r2SCAN predicts that ordered CuGa₀.₅Al₀.₅Te₂ [#82] has a volumetric mass density of 5.57 g/cm³, an energy relative to the most stable decomposition products of 1 meV atom⁻¹ and a cohesive energy (E_coh) of 3.30 eV per atom.
PBEsol gives the (213) surface plane of Ti-Nb-Al compound TiNbAl₂ [#139] a γ_surf of 2.18 J m⁻².
r2SCAN predicts that ordered Ga₀.₂₅Al₀.₇₅N [#31] has a ΔE_f of -1.39 eV per atom.
r2SCAN+rVV10 predicts that KTh2Sb3 [P-3m1] has a total magnetic moment per atom of 0.00 μ_B/atom.
r2SCAN+U+rVV10 predicts that CrSiF₆ [#2] has a mean atomic volume of 11.3 Å³ per atom.
HSE06 predicts that beta-Ag₂Te (remark: without spin-orbit coupling) has a calculated band gap E_g of 0.16 eV. In the lab, Ag2Te (P21/c) shows a band gap of 0.06 eV.
r2SCAN predicts that Li₁₅FeO₇N [#8] has a calculated band gap E_g of 1.85 eV.
r2SCAN+rVV10 predicts that the (100) surface of Cs12HfSiTe2F16 [P4/mmm] (remark: the crystal distorts in a learned potential) has an E_vac − E_VBM (semilocal DFT) of 2.04 eV and a semilocal EA of -0.67 eV.
r2SCAN predicts that the (111) surface plane of Fe-Ga compound FeGa₄ [#123] has a WF of 4.57 eV.
the study of adsorption in HSE06 (starting from r2SCAN's structures) predicts that the (110) surface of ZnAlCrSe4 [Imma] (slab: large) has an E_ads of NH₃ (HSE06) of -1.19 eV.
r2SCAN+U ΔSCF, scaled to measurement gives LaLu(BO₃)₂ [#2] a predicted lowest Ce³⁺ 4f → 5d excitation energy of 4.00 eV.
PBEsol predicts that Au4Ti11N8 [R-3m] has a ΔE_f of -1.48 eV per atom.